SnMoSe4, selenium-site bromine (Br_Se) (next to 2 Mo and 1 Sn) in a sheet, 1 in every 24 substituted by HSE06 (remark: doubtful: it includes the strain energy of another functional's geometry) → substitutional energy -0.61 eV
Rb3LaCl6 (R-3), chlorine-site selenium (Se_Cl), 1 in every 18 substituted by vdW-DF2 → total magnetization of the cell 1 μ_B, maximum local spin moment 0.807 μ_B
BaNiO2 (Cmcm), nickel-site iridium (Ir_Ni), 1 in every 8 substituted by vdW-DF-cx → total magnetization of the cell 0.962 μ_B, maximum local spin moment 0.358 μ_B
Y3Au7Ga4 (P-1), Si substituting for Ga (5-fold site), 1 in 8 by r²SCAN → DOS within ~0.4 eV of E_F 0.451 states/eV per atom
Co3Cu (P-6m2) by PET-OMat-S (machine-learned potential) → elastic constant C44 60.40 GPa, VRH Poisson's ratio 0.301
La6As2P3Se (P-1), neutral arsenic antisite on the phosphorus site (As_P) (site 2 of 2), 36-atom supercell, referenced to the pure elements by PET-OMat-S (machine-learned potential) → energy of formation 0.10 eV
CoPdPt2Cu10 (Pm) by LDA → net magnetization 0.11 μB per atom
Y2ZnAl3 (Fmmm), neutral vacancy on the zinc sublattice (V_Zn), 36-atom supercell, referenced to the pure elements by SOGGA (remark: doubtful: it includes the strain energy of another functional's geometry) → energy of formation 1.86 eV
Nb2V3W3 (Cmmm) by HISS → v_t (polycrystal) 1.766 km s⁻¹, Debye temperature derived from elastic moduli 240.6 K
copper indium sulfide (R3m), sulfur-site chlorine (Cl_S) (next to 1 Cu and 3 In), 1 in every 14 substituted by PBEsol → substitutional energy 0.98 eV
Ni2Ge (P63/mmc), Ga substituting for Ge, 1 in 12 by SCAN → DOS within ~0.4 eV of E_F 0.557 states/eV per atom
WMnFeAl (F-43m), neutral vacancy on the aluminum sublattice (V_Al), 32-atom supercell, referenced to the pure elements by SevenNet-l3i5 (machine-learned potential) → energy of formation 2.61 eV